Within PBEsol, tetragonal CrWPt10 (space group I4/mmm) is found to have an energy of mixing from CrPt5 and WPt5 in the P4/mmm structure of -10.71 meV/atom, a Poisson's ratio (Hill average) of 0.344, a longitudinal speed of sound in a polycrystal of 4.521 km/s, a transverse speed of sound in a polycrystal of 2.205 km/s and an elastic Debye temperature of 300.7 K.